Calculated properties

When a neutral H vacancy defect (VH) (next to 1 F) in H₄PF (No. 186) (vs. pure elements, 36 atoms/cell) is calculated with PBE+D3 (remark: doubtful: it includes the strain energy of another functional's geometry), the defect formation energy is 1.90 eV.
When a neutral O vacancy defect (VO) (next to 1 Hf and 2 Ti) in Ti₂HfGeO₈ (No. 21) (vs. pure elements, 36 atoms/cell) is calculated with MS2 (remark: doubtful: it includes the strain energy of another functional's geometry), the defect formation energy is 5.83 eV.
When the (0001) surface of zirconium nitride Zr₃N₂ (No. 167) (10.4 Å thin film) is calculated with PET-MAD-S 1.6 (machine-learned potential), the surface energy is 2.57 J/m².
When the (112̄0) surface of scandium indium nitride Sc₃InN₄ (No. 166) (8.0 Å thin film) is calculated with r2SCAN, the computed lowest direct band-gap energy E_dir is 0.829 eV.
We ran rev-vdW-DF2 on a sheet of NbTaS₂Se₂ (No. 8) (1L) and found that its formation enthalpy is -0.96 eV atom⁻¹.
When a neutral Ge vacancy defect (VGe) (site 1 of 2) in Ge₃SiO₈ (No. 10) (48-site supercell) is calculated with PBE (remark: doubtful: the moment doesn't fit the electron count, so bands are partly filled on this k-mesh), the total magnetic moment per cell is 3.567 Bohr magnetons and the max. atomic spin moment m_s is 0.272 Bohr magnetons.
When a F atom occupying an O lattice site (FO) (4-fold site) in hafnium titanium zirconium oxide HfTiZr₂O₈ (No. 42) (substitution level 1/16) is calculated with r2SCAN+D3(BJ)-ATM (remark: doubtful: differences from other cells or methods may come from unequal k-meshes, smearings or other settings), the max. atomic spin moment m_s is 0.652 Bohr magnetons.
When the magnesium zinc oxide MgZnO₂ (No. 5) is calculated with PBEsol, the lattice parameter along the a axis is 4.574 Å, the lattice constant b is 13.60 Å and the unit-cell parameter c is 4.574 Å.
When the (1 1 0) surface of YPtZn intermetallic (No. 107) (7.5 Å thin film) is calculated with PBEsol, the surface energy is 0.96 J/m².
When the titanium niobium nitride TiNbN₂ (No. 141) is calculated with PET-MAD-S 1.6 (machine-learned potential), the mean atomic volume is 10.2 Å^3/atom.
We ran r2SCAN on a neutral Al-on-Ga antisite defect (AlGa) in gallium aluminum nitride GaAl₂N₃ (No. 36) (vs. pure elements, 48 atoms/cell) and found that its defect formation energy is -1.97 eV.
We ran PBE on Zr₄CoAu intermetallic (No. 97) and found that its lattice parameter along the a axis is 6.672 Å and its unit-cell parameter c is 5.343 Å.